DFT results

1. Ag4Co3Cu5 in P3m1, No. 156: EAM (force field) lowest optical phonon at the zone centre (negative if imaginary) 22.21 cm⁻¹
2. LaB6 (lanthanum hexaboride) in Pm-3m, No. 221: rSCAN (remark: doubtful: it includes the strain energy of another functional's geometry) formation energy -0.6 eV per atom [experimental value: formation enthalpy = -400 kJ/mol (cubic hexaboride)]
3. Cs2FeI6Na in P-3m1, No. 164: MN15-L net magnetic moment 0.5 μB per atom
4. Sr4GeSeBr2 in P2/m: DFT (r2SCAN) formation energy -1.8 eV per atom
5. CdHg2Te4Zn in I-4, No. 82: sX-LDA volume 33 Å³ per atom
6. Ag3BiSe4 in P-43m, No. 215: SG4 formation energy 0.0 eV per atom
7. Sr2MgTe3 in P-3m1, P3m1 order with 17% unlike pairs: hybrid DFT (HSE06) density 4.819 g/cm³, mean distance to the nearest neighbour 3.197 Å, lattice constant a 4.543 Å, lattice constant c 22.46 Å
8. NaHSe in P21/m: HISS mean electron effective mass 0.29 electron masses